Simulation summary

With MEAM (force field), we obtain for the (10-10) surface of dhcp Al (space group P63/mmc) (9.9 Å film) an E_surf of 0.6 J/m². When Al (fcc, Fm-3m) is measured, the mean surface energy is 1.169 J/m² (polycrystal, ultrasonic measurement).
Calculations on a two-dimensional crystal of Sn3SSe5 with HSEsol yield a calculated maximum gap around the Fermi energy of 1.534 eV and a calculated energy separation between the highest filled and lowest empty states of 1.534 eV.
Calculations on Ta2O5(110) surface (space group Cmmm) (11.0 Å thick layer) with LDA yield an ionisation energy of 6.8 eV.
Calculations on the (001) surface of rutile MgF2 (space group P42/mnm) (9.3 Å film) with PBE yield an EA of 1.9 eV.
With LDA, we obtain for CrPd3Co2O6 (space group C2/m) a magnetic moment of 0.2 Bohr magnetons per atom.
With PBEsol, we obtain for Sb4S3Te3 (space group Cm) a volume per atom of 28 Å³ per atom.
Calculations on As substituting for Te (next to 2 Cd and 2 Hg) in CdHgSTe (space group Pmm2) (1 in 8) with PBE yield a lattice parameter a of 4.428 angstrom, a b lattice parameter of 4.398 angstrom, a lattice parameter c of 12.61 angstrom, an average distance from the dopant site to its 4 nearest neighbors of 2.615 angstrom and a relative change in mean atomic volume of -1.556 %.
With PBEsol, we obtain for NaCrS2(11-20) surface (space group P-3m1) (3.5 Å thick layer) a largest local magnetic moment (spin contribution) of 2.644 μ_B.
With r2SCAN+rVV10, we obtain for Sb substituting for Ti (next to 3 S and 3 Se) in Ti4S2Se3Te3 (space group P3m1) (25% Sb) an electronic density of states near the Fermi level (within about 0.4 eV) of 0.501 states/eV per atom.
Calculations on trirutile Fe2TeO6 with r2SCAN (remark: not the ground state) yield an electronic density of states near the Fermi level (within about 0.4 eV) of 0.051 states/eV per atom, an electron spin polarization in an energy window around E_F of 0.90 % and a largest local magnetic moment (spin contribution) of 3.969 μ_B. When it is measured, the ordered moment is 4.2 μB (tetragonal, for Fe, neutron diffraction).
Calculations on V_O^{×} (next to 4 Zn) in MgZn2O3 (space group I-4m2) (-2.4% biaxial (001) strain, 30-atom supercell, elemental reference states) with PBEsol yield an energy of formation of 3.7 eV.
Calculations on a two-dimensional crystal of Bi4SeTe5 (space group P2/m) (1 monolayer) with PET-OMat-S+D3(BJ) (machine-learned potential) yield a cleavage energy E_cl of 0.4 J/m².